amorphous InGaZnO4, Ga atom (bonded to 5 O; 2.97 Å from the defect) at interstitial H (charge -1; as a hydroxyl; nearest metals Ga at 2.4 Å, Ga at 2.6 Å, Zn at 2.9 Å, In at 2.9 Å and Zn at 3.0 Å)
functional: r2SCAN
remark: not checked against measurements; a learned potential made the glass; it may ionize in a larger cell; metals trap two of the electrons, and in HSE06 such forms are almost never as stable as charge +1; includes a lasting rearrangement of the glass; without the cell's charged background, about 0.2 eV higher per unit of positive charge; with the core hole its sign may differ
initial-state Ga 1s core-level shift (CLS) from the mean Ga binding energy in the defect-free film: 0.31 eV
initial-state chemical shift of the Ga 1s XPS binding energy from the same atom's defect-free value: 0.08 eV